crystal; symmetry; functional; E_f [eV/atom]
strontium tantalum rhenium oxide Sr2TaReO6; Fm-3m; r2SCAN; -2.76